V_O in TaN(001)/a-SiO2/TaN(001) with 4.0 additional O/nm², interface #1, 7.6 Å from the electrode's outermost atomic layer, in amorphous SiO2, CN = 2 (Si), 8.0×10¹³/cm² by r²SCAN (remark: one site in one model; in the electrode's N vacancy, the O ends in a void beside the site; not checked against measurements) -> oxygen scavenging energy of this site, with the O ending as an interstitial in the electrode interior (negative = favorable) 4.68 eV, O scavenging energy with this site's O substituting at an already empty N site in the electrode (negative = energy gain) 4.57 eV